Computed values

decomposition of adsorbed Ir(Me-amd)(CO)₂ into Ir(CH₃NC(CH₃)NCH₂)(CO)₂* plus H* on iridium ((111) facet) preloaded with 6.2 CH₃ per square nanometre, 1.61 nm² cell, Me-amd: N,N'-dimethylacetamidinate / harmonic transition-state theory on optB88-vdW//rev-vdW-DF2 (remark: the same calculation in rev-vdW-DF2 missed its lab check on clean surfaces' barriers; may be too fast, as any rise to the separated fragments isn't counted) / log10 of the forward rate constant in s⁻¹ (200 °C) 3.9 / log10 of the forward rate constant in s⁻¹ (300 °C) 5.5 / log10 of the forward rate constant in s⁻¹ (400 °C) 6.6 / log10 of the reaction probability per collision from the gas (300 °C, if the layer doesn't block it) -0.5
the reaction Si3H8* → SiH3SiHSiH3* + H* on Ni/Si-terminated NiSi(111) precovered with 0.6 iPr-dad per nm², 1.54 nm² cell, iPr-dad: 1,4-diisopropyl-1,4-diazabutadiene / harmonic transition-state theory on RPBE//rev-vdW-DF2 (remark: an adsorbed state may be short-lived; getting through the layer probably has a higher barrier; no saddle, as the path falls straight to the products; the reactant is unbound in this method, so this means little) / log10 of the forward rate constant in s⁻¹ (200 °C) 10.8 / log10 of the forward rate constant in s⁻¹ (300 °C) 11.0 / log10 of the forward rate constant in s⁻¹ (400 °C) 11.1
loss of one H atom from adsorbed H₂O to the Mo(110) surface, leaving OH* and H*, at a (CH₃)₃CN precoverage of 2.9 per nm², surface cell area 1.75 nm² / harmonic transition-state theory on rev-vdW-DF2 (remark: this method missed its lab check on clean surfaces' barriers) / log10 of the forward rate constant in s⁻¹ (200 °C) 10.8 / log10 of the forward rate constant in s⁻¹ (300 °C) 11.1 / log10 of the forward rate constant in s⁻¹ (400 °C) 11.3 / log10 of the backward rate constant in s⁻¹ (300 °C, per site at unit coverages) -2.7
reaction Al(N(CH₃)₂)2* + CuI* → Al(N(CH₃)₂)2I* + Cu* on Al/Cu-terminated θ-CuAl₂(101) / harmonic transition-state theory on rev-vdW-DF2 (remark: this method missed its lab check on barriers; the surface itself rearranges) / log10 of the forward rate constant in s⁻¹ (200 °C, per site at unit coverages) 10.5 / log10 of the forward rate constant in s⁻¹ (300 °C, per site at unit coverages) 10.8 / log10 of the forward rate constant in s⁻¹ (400 °C, per site at unit coverages) 11.1 / log10 of the backward rate constant in s⁻¹ (300 °C, per site at unit coverages) 9.1
decomposition of surface-bound (CH₃)₂NNH₂ to surface-bound CH₃N(CH₂)NH₂ and hydrogen adatom on Co(0001) / harmonic transition-state theory on RPBE//rev-vdW-DF2 / log10 of the forward rate constant in s⁻¹ (200 °C) 3.6 / log10 of the forward rate constant in s⁻¹ (300 °C) 5.1 / log10 of the forward rate constant in s⁻¹ (400 °C) 6.3 / log10 of the backward rate constant in s⁻¹ (300 °C, per site at unit coverages) 5.6 / log10 of the reaction probability per collision from the gas (300 °C) -12.4
reaction Ru(dmbd)(CO)3* → Ru(CO)3* + dmbd* on Al/Ru-terminated RuAl(110), dmbd: 2,3-dimethylbutadiene / harmonic transition-state theory on optB88-vdW//rev-vdW-DF2 (remark: the same calculation in rev-vdW-DF2 missed its lab check on barriers; only an estimate, as no saddle converged) / log10 of the forward rate constant in s⁻¹ (200 °C) 1.5 / log10 of the forward rate constant in s⁻¹ (300 °C) 3.7 / log10 of the forward rate constant in s⁻¹ (400 °C) 5.3 / log10 of the backward rate constant in s⁻¹ (300 °C, per site at unit coverages) -6.7 / log10 of the reaction probability per collision from the gas (300 °C) 0.0
surface reaction AlH(CH₃O)* → Al(CH₃O)* + H* on aluminum-terminated D023-ZrAl₃(110) / harmonic transition-state theory on RPBE//rev-vdW-DF2 / log10 of the forward rate constant in s⁻¹ (200 °C) 6.5 / log10 of the forward rate constant in s⁻¹ (300 °C) 7.6 / log10 of the forward rate constant in s⁻¹ (400 °C) 8.4 / log10 of the backward rate constant in s⁻¹ (300 °C, per site at unit coverages) 11.6
surface reaction AlH(CH₃)Cl* → Al(CH₃)Cl* + H* over η2-CuAl(001) (Al/Cu termination, b < c < a setting) / harmonic transition-state theory on RPBE//rev-vdW-DF2 / log10 of the forward rate constant in s⁻¹ (200 °C) 5.8 / log10 of the forward rate constant in s⁻¹ (300 °C) 7.1 / log10 of the forward rate constant in s⁻¹ (400 °C) 8.0 / log10 of the backward rate constant in s⁻¹ (300 °C, per site at unit coverages) 8.8 / log10 of the reaction probability per collision from the gas (300 °C) -0.1
the reaction SiH3CH3* → SiH2CH3* + H* on Co/Si-terminated CoSi(100) precovered with 1.9 (EtCp) per nm², 1.56 nm² cell / harmonic transition-state theory on optB88-vdW//rev-vdW-DF2 (remark: the same calculation in rev-vdW-DF2 missed its lab check on clean surfaces' barriers; it may split as it lands) / log10 of the forward rate constant in s⁻¹ (200 °C) 11.3 / log10 of the forward rate constant in s⁻¹ (300 °C) 11.6 / log10 of the forward rate constant in s⁻¹ (400 °C) 11.8
decomposition of surface-bound SiH₄ to surface-bound SiH₃ and H on Ru(0001) with 6.9 coadsorbed Cl atoms per nm², surface cell area 1.02 nm² / harmonic transition-state theory on optB88-vdW//rev-vdW-DF2 (remark: the same calculation in rev-vdW-DF2 missed its lab check on clean surfaces' barriers; it may split as it lands) / log10 of the forward rate constant in s⁻¹ (200 °C) 10.8 / log10 of the forward rate constant in s⁻¹ (300 °C) 11.2 / log10 of the forward rate constant in s⁻¹ (400 °C) 11.4
the reaction Hf(N(CH3)2)2(NH3)(Cp)* → Hf(N(CH3)2)(NH3)(Cp)* + N(CH3)2* on Hf/N-terminated HfN(100) / harmonic transition-state theory on r2SCAN+rVV10//rev-vdW-DF2 (remark: the same calculation in rev-vdW-DF2 missed its lab check on barriers; the barrier may be too low, as DFT didn't follow the whole path) / log10 of the forward rate constant in s⁻¹ (200 °C) 3.9 / log10 of the forward rate constant in s⁻¹ (300 °C) 5.5 / log10 of the forward rate constant in s⁻¹ (400 °C) 6.6 / log10 of the backward rate constant in s⁻¹ (300 °C, per site at unit coverages) 3.1
bond cleavage in adsorbed SiHBr yielding SiBr* + H* on the Mo/Si termination of tetragonal MoSi₂(110) / harmonic transition-state theory on RPBE//rev-vdW-DF2 (remark: only an estimate, as no saddle converged) / log10 of the forward rate constant in s⁻¹ (200 °C) 6.0 / log10 of the forward rate constant in s⁻¹ (300 °C) 7.3 / log10 of the forward rate constant in s⁻¹ (400 °C) 8.1 / log10 of the backward rate constant in s⁻¹ (300 °C, per site at unit coverages) 8.2
reaction Rh(CH2CHCHCH2)(Cp)* + O* → Rh(CH2CHCCH2)(Cp)* + OH* on Rh(111) precovered with 10.2 O per nm², surface cell area 1.57 nm² / harmonic transition-state theory on optB88-vdW//rev-vdW-DF2 (remark: the same calculation in rev-vdW-DF2 missed its lab check on clean surfaces' barriers; an adsorbate's ring lies on the surface, and has nearly left its metal; the barrier may be too high, as the path starts above the reactants' lowest state; may be too fast, as any rise to the separated fragments isn't counted) / log10 of the forward rate constant in s⁻¹ (200 °C, per site at unit coverages) -4.5 / log10 of the forward rate constant in s⁻¹ (300 °C, per site at unit coverages) -1.3 / log10 of the forward rate constant in s⁻¹ (400 °C, per site at unit coverages) 1.0
AlH(acac)* → AlH* + acac* on Pt(111), acac: acetylacetonate / harmonic transition-state theory on rev-vdW-DF2 (remark: this method missed its lab check on barriers; a pose with a barely broken bond is lower; DFT didn't follow the whole path) / log10 of the forward rate constant in s⁻¹ (200 °C) -0.2 / log10 of the forward rate constant in s⁻¹ (300 °C) 2.3 / log10 of the forward rate constant in s⁻¹ (400 °C) 4.1
dissociation of adsorbed NiI₂ into NiI* and I* on Al-terminated NiAl(100) / harmonic transition-state theory on RPBE//rev-vdW-DF2 / log10 of the forward rate constant in s⁻¹ (200 °C) 12.4 / log10 of the forward rate constant in s⁻¹ (300 °C) 12.4 / log10 of the forward rate constant in s⁻¹ (400 °C) 12.4 / log10 of the backward rate constant in s⁻¹ (300 °C, per site at unit coverages) 10.3
elementary step CH₃(ads) → CH₂(ads) + H(ads) on RhAl(110) terminated by both Al and Rh, at CH₃ precoverage of 7.9 nm⁻², surface cell area 1.01 nm² / harmonic transition-state theory on rev-vdW-DF2 (remark: this method missed its lab check on clean surfaces' barriers) / log10 of the forward rate constant in s⁻¹ (200 °C) 5.2 / log10 of the forward rate constant in s⁻¹ (300 °C) 6.6 / log10 of the forward rate constant in s⁻¹ (400 °C) 7.5 / log10 of the backward rate constant in s⁻¹ (300 °C, per site at unit coverages) 7.7
SiCl₃I* → SiCl₃* + I* on the Si/Ti-terminated C54-TiSi₂(131) surface (lattice parameters a < b < c) / harmonic transition-state theory on r2SCAN+rVV10//rev-vdW-DF2 (remark: the same calculation in rev-vdW-DF2 missed its lab check on barriers; an adsorbate has partly split; it probably has a faster way to split) / log10 of the forward rate constant in s⁻¹ (200 °C) 11.3 / log10 of the forward rate constant in s⁻¹ (300 °C) 11.5 / log10 of the forward rate constant in s⁻¹ (400 °C) 11.6
reaction Si₂H₆* → 2 SiH₃* on Si-terminated NiSi₂(111) precovered with 15.6 Ni per nm², surface cell area 1.15 nm² / harmonic transition-state theory on optB88-vdW//rev-vdW-DF2 (remark: the same calculation in rev-vdW-DF2 missed its lab check on clean surfaces' barriers; the surface itself rearranges; an adsorbate has partly split) / log10 of the forward rate constant in s⁻¹ (200 °C) 9.2 / log10 of the forward rate constant in s⁻¹ (300 °C) 10.0 / log10 of the forward rate constant in s⁻¹ (400 °C) 10.5
reaction RuF5* + H* → RuF4* + HF* on Ru/Si-terminated CsCl-type RuSi(110) precovered with 10.3 H per nm², surface cell area 0.97 nm² / harmonic transition-state theory on r2SCAN+rVV10//rev-vdW-DF2 (remark: the same calculation in rev-vdW-DF2 missed its lab check on clean surfaces' barriers; the layer rearranges into a higher form than its reference, and a lower one may exist; it may split as it lands; an adsorbed state may be short-lived; the barrier may be far too high, as the path may not begin at the reactant's lowest pose; the surface itself rearranges; a lower path, on which other bonds change too, may exist; may be too fast, as any rise to the separated fragments isn't counted) / log10 of the forward rate constant in s⁻¹ (200 °C, per site at unit coverages) -16.4 / log10 of the forward rate constant in s⁻¹ (300 °C, per site at unit coverages) -11.4 / log10 of the forward rate constant in s⁻¹ (400 °C, per site at unit coverages) -8.0
reaction Si2Cl6* → SiCl2SiCl3* + Cl* on Si-terminated IrSi(011) (axes b < a < c) precovered with 2.5 CH2CHCH2 per nm², surface cell area 1.57 nm² / harmonic transition-state theory on rev-vdW-DF2 (remark: this method missed its lab check on clean surfaces' barriers; the barrier may be too high, as the path starts above the reactants' lowest state; may be too fast, as any rise to the separated fragments isn't counted) / log10 of the forward rate constant in s⁻¹ (200 °C) 0.2 / log10 of the forward rate constant in s⁻¹ (300 °C) 2.3 / log10 of the forward rate constant in s⁻¹ (400 °C) 3.8 / log10 of the reaction probability per collision from the gas (300 °C, if the layer doesn't block it) -10.6
reaction AlH2(EtCp)* → AlH(EtCp)* + H* on Al-terminated Ni2Al3(10-11) / harmonic transition-state theory on r2SCAN+rVV10//rev-vdW-DF2 (remark: the same calculation in rev-vdW-DF2 missed its lab check on barriers; an adsorbate's ring lies on the surface, and has nearly left its metal) / log10 of the forward rate constant in s⁻¹ (200 °C) 9.7 / log10 of the forward rate constant in s⁻¹ (300 °C) 10.7 / log10 of the forward rate constant in s⁻¹ (400 °C) 11.5
the reaction NiCp(NO)* → Ni(cyclo[CCHCHCHCH])(NO)* + H* on Ni-terminated δ-Ni2Si(100) (axes b < a < c) precovered with 13.4 Si per nm², 1.05 nm² cell / harmonic transition-state theory on optB88-vdW//rev-vdW-DF2 (remark: the same calculation in rev-vdW-DF2 missed its lab check on clean surfaces' barriers; an adsorbed state may be short-lived; the surface itself rearranges; may be too fast, as any rise to the separated fragments isn't counted) / log10 of the forward rate constant in s⁻¹ (200 °C) -5.2 / log10 of the forward rate constant in s⁻¹ (300 °C) -2.1 / log10 of the forward rate constant in s⁻¹ (400 °C) 0.0
reaction SiH3N(CH3)2* → N(CH3)2* + SiH3* on Si-terminated MnP-type RhSi(011) (axes b < a < c) precovered with 10.1 F per nm², surface cell area 1.58 nm² / harmonic transition-state theory on RPBE//rev-vdW-DF2 (remark: the surface itself rearranges; the layer rearranges into a lower form than its reference; it may split as it lands; the layer has a lower arrangement that the search missed; the barrier may be far too high, as the path may not begin at the reactant's lowest pose; counts from the reactant's rearranged layer; the top may be too high, as its layer is in a higher form than the reactant's; may include a further rebuilding of the surface; only an estimate, as no saddle converged; may be too fast, as any rise to the separated fragments isn't counted; further bonds break past the saddle) / log10 of the forward rate constant in s⁻¹ (200 °C) 5.1 / log10 of the forward rate constant in s⁻¹ (300 °C) 6.2 / log10 of the forward rate constant in s⁻¹ (400 °C) 7.0
bromine transfer from SiBr₂N(CH₃)₂* to the Sc/Si-terminated ScSi(010) surface (c < a < b axis convention) to give SiBrN(CH₃)₂* and Br* / harmonic transition-state theory on optB88-vdW//rev-vdW-DF2 (remark: the same calculation in rev-vdW-DF2 missed its lab check on barriers; a reactant or product has no intact minimum; further bonds break past the saddle) / log10 of the forward rate constant in s⁻¹ (200 °C) 11.8 / log10 of the forward rate constant in s⁻¹ (300 °C) 12.0 / log10 of the forward rate constant in s⁻¹ (400 °C) 12.1
the reaction CH2CHCH* → CHCHCH* + H* on Si-terminated Mo5Si3(110) / harmonic transition-state theory on optB88-vdW//rev-vdW-DF2 (remark: the same calculation in rev-vdW-DF2 missed its lab check on barriers) / log10 of the forward rate constant in s⁻¹ (200 °C) 4.9 / log10 of the forward rate constant in s⁻¹ (300 °C) 6.4 / log10 of the forward rate constant in s⁻¹ (400 °C) 7.4 / log10 of the backward rate constant in s⁻¹ (300 °C, per site at unit coverages) 4.5
elementary step Si₂H₆(ads) + Cl(ads) → SiH₃SiH₂(ads) + HCl(ads) on tetragonal WSi₂(112) (Si termination) precovered with 8.0 Cl nm⁻², surface cell area 1.24 nm² / harmonic transition-state theory on r2SCAN+rVV10//rev-vdW-DF2 (remark: the same calculation in rev-vdW-DF2 missed its lab check on clean surfaces' barriers; the surface itself rearranges; the layer rearranges into a lower form than its reference; the layer has a lower arrangement that the search missed; the barrier may be too high, as the path starts above the reactants' lowest state; the layer rearranges into a higher form than its reference, and a lower one may exist; may include a further rebuilding of the surface) / log10 of the forward rate constant in s⁻¹ (200 °C, per site at unit coverages) -11.0 / log10 of the forward rate constant in s⁻¹ (300 °C, per site at unit coverages) -7.0 / log10 of the forward rate constant in s⁻¹ (400 °C, per site at unit coverages) -4.3
CpAl(N(CH₃)₂)(ads) → Al(N(CH₃)₂)(ads) + Cp(ads) on the Al/Co-terminated (110) surface of CoAl / harmonic transition-state theory on rev-vdW-DF2 (remark: this method missed its lab check on barriers; an adsorbate's ring lies on the surface, and has nearly left its metal) / log10 of the forward rate constant in s⁻¹ (200 °C) 9.2 / log10 of the forward rate constant in s⁻¹ (300 °C) 10.0 / log10 of the forward rate constant in s⁻¹ (400 °C) 10.6